At the r2SCAN+rVV10 level, orthorhombic CsAu$_{2}$PSe$_{4}$ (space group I222, orthorhombic) shows an electron occupation of the 5p subshell per cesium atom of 6.0, a cesium 5p band centre (filled states only, valence band top at zero) of -7.95 eV, an electron occupation of the 5d subshell per gold atom of 9.6, a gold 5d band centre (filled states only, valence band top at zero) of -3.07 eV, an electron occupation of the 3p subshell per phosphorus atom of 3.0 and an electron occupation of the 4p subshell per selenium atom of 4.5.
According to DFT (r2SCAN), rhombohedral AgZn$_{2}$Al (space group R$\bar{3}$m, rhombohedral) has an imaginary dielectric function ε$_{2}$ (interband only) at 3 eV of 10 and an imaginary dielectric function ε$_{2}$ (interband only) at 5 eV of 2.2.
At the DFT (r2SCAN) level, tetragonal V$_{2}$CrGe (space group P4$_{2}$/mmc, tetragonal) shows a magnitude of e²qQ/h at the Cr site of 4.05 MHz, a position of the highest-frequency peak in the chromium NQR spectrum of 2.03 MHz, an electric field gradient (EFG) V$_{zz}$ at germanium nuclei of 2.58 ×10²¹ V/m², an EFG asymmetry parameter η at the Ge site of 0.66, a magnitude of e²qQ/h at the Ge site of 12.2 MHz and a position of the highest-frequency peak in the germanium NQR spectrum of 1.97 MHz.
At the r2SCAN+rVV10 level, triclinic C$_{40}$H$_{24}$S$_{2}$ (space group P$\bar{1}$, triclinic) shows a nearest-neighbour C–H distance of 1.08 Å, a NN C–C separation of 1.37 Å and a nearest-neighbour C–S distance of 1.71 Å.
According to DFT (r2SCAN), barium platinate (space group #185) has a single-crystal elastic constant C11 of 115 GPa, a single-crystal elastic constant C12 of 48.8 GPa, a single-crystal elastic constant C13 of 38.5 GPa, a single-crystal elastic constant C33 of 256 GPa and a single-crystal elastic constant C44 of 28.7 GPa.
According to r2SCAN+rVV10, C21H14BrFO2S (space group P-1) has an effective electron mass at 16° to the [11$\bar{1}$] direction of 14 mₑ and an effective electron mass at 7° to the [111] direction of 32 mₑ.
At the r2SCAN+U level, rhombohedral NiSb$_{3}$(PO$_{4}$)$_{6}$ (space group R3, rhombohedral) shows a ratio of bulk to shear moduli (K/G) of 1.50, a speed of sound (longitudinal) of 6.03 km/s, a transverse sound velocity of 3.59 km/s, an average acoustic velocity of 3.97 km/s, a Debye temperature of 504 K and a lower limit of lattice thermal conductivity of 1.3 W m-1 K-1.
At the DFT (r2SCAN) level, CrMn2CoN (space group P4/mmm) shows a J$_{s}$ of 1.15 T and a spin polarization at the Fermi level of -30 %.